Computed values

Crystal & Space group & Method & Result \\
\hline
TiW$_2$Se$_2$S$_4$ & P3m1 & r2SCAN+rVV10 & S 3p electron count per atom (filled states) 4.3; band center ε_3p − E$_F$ of occupied S states -4.20 eV \\
Mg$_2$Ag$_2$Au & C2/m & r2SCAN & Ag 4d electron count per atom (filled states) 9.9; band center ε_4d − E$_F$ of occupied Ag states -5.17 eV; Au 5d electron count per atom (filled states) 9.8; band center ε_5d − E$_F$ of occupied Au states -4.92 eV \\
La$_2$Pd$_4$ZnP$_3$ & P$\bar{4}$m2 & r2SCAN & Zn 3d electron count per atom (filled states) 10; band center ε_3d − E$_F$ of occupied Zn states -7.75 eV; P 3p electron count per atom (filled states) 3.7; band center ε_3p − E$_F$ of occupied P states -3.90 eV \\
C$_{15}$H$_7$FO$_2$ & P$\bar{1}$ & r2SCAN+rVV10 & C 2p electron count per atom (filled states) 2.6; barycentre of the filled part of the C 2p band referenced to the valence band edge E$_v$ -5.00 eV; H 1s electron count per atom (filled states) 0.7; barycentre of the filled part of the H 1s band referenced to the valence band edge E$_v$ -5.83 eV; O 2p electron count per atom (filled states) 4.4; barycentre of the filled part of the O 2p band referenced to the valence band edge E$_v$ -4.45 eV \\